First-principles data

Calculations on ScZrTi [P-6m2] with DFT (r2SCAN) yield a color coordinate L* of 80, a CIE a* of 0.00, a CIE b* of 3 and a CIELAB chroma of 3.
With DFT (r2SCAN), we obtain for ErRuSi [Pnma] an optical absorption per unit volume of a small spherical particle in water between 400 and 700 nm of 14 μm²/μm³ and an optical absorption per unit volume of a small spherical particle in water between 700 and 1350 nm of 5.8 μm²/μm³.